DFT results

AgC$_{12}$ [P6/mmm, #191]
functional: r2SCAN meta-GGA
density of states within about 0.4 eV of the Fermi level: 0.077 states/eV per atom

La$_{2}$BiSb$_{3}$ [Aem2, #39], (001) plane strained biaxially by -1%
functional: DFT-LDA
remark: doubtful
density of states within about 0.4 eV of the Fermi level: 0.412 states/eV per atom

Ti4W3IrSi8 [Pm], +3% uniaxial strain along [010], other dimensions held
functional: GGA-PBEsol
density of states within about 0.4 eV of the Fermi level: 0.621 states/eV per atom
energy relative to the unstrained cell: 9.902 meV/atom
uniaxial stress, positive in tension: 7.594 GPa

Sr$_{2}$Hf$_{2}$Pb$_{2}$Bi [Cc, #9], +1.5% shear, axes [001] and [010]
functional: GGA-PBE
density of states within about 0.4 eV of the Fermi level: 0.731 states/eV per atom
energy relative to the unstrained cell: 0.258 meV/atom
shear stress: 0.182 GPa

TaWMo2S8 [Pmm2], +1.6% uniaxial strain along [001], other dimensions held
functional: DFT-LDA
density of states within about 0.4 eV of the Fermi level: 0.219 states/eV per atom

Fe3CoPt4Ni4 [Pmm2], -1% uniaxial strain along [100]
functional: GGA-PBEsol
density of states within about 0.4 eV of the Fermi level: 0.892 states/eV per atom
spin polarisation near the Fermi level: -51.60 %
largest spin moment on one atom: 3.049 μB

Mo$_{3}$VS$_{4}$Se$_{4}$ [P3m1, #156]
functional: PBE+D2
density of states within about 0.4 eV of the Fermi level: 0.148 states/eV per atom
spin polarisation near the Fermi level: -17.44 %
largest spin moment on one atom: 0.657 μB

WS$_{2}$ [P2$_{1}$/c, #14]
functional: GGA-PBEsol
density of states within about 0.4 eV of the Fermi level: 0.257 states/eV per atom
energy relative to the P42/mnm structure: -121.2 meV/atom